DFT results

## Zr2Ta5 [I4/mmm, No. 139]
r²SCAN results
volume: 19.5 Å³/atom

## Os4O5 [Cmcm, No. 63]
r²SCAN+rVV10 results
volume: 12.0 Å³/atom

## KDyTe2 [R-3m]
MACE-MPA-0 (machine-learned potential) results
volume: 36.2 Å³/atom

## PtMoTe4 [C2/m, No. 12]
rev-vdW-DF2 results
volume: 25.7 Å³/atom

## Ca3Mg2Li2P4 [P-3m1, No. 164]
r²SCAN results
volume: 20.3 Å³/atom

## InO [P41212]
MACE-MPA-0 (machine-learned potential) results
volume: 23.2 Å³/atom

## KZnSbBr2Cl4 [C2, No. 5]
HSE06 results
volume: 31.6 Å³/atom

## NiMnSb2O8 [Cmmm, No. 65]
r²SCAN results
volume: 10.7 Å³/atom